[r²SCAN, with a core hole] SiO2 (Im-3m), element: O: average O 1s core-electron binding energy (CEBE) in the core-hole approach = 530.06 eV, site-to-site spread in O 1s binding energy (max − min) = 0.18 eV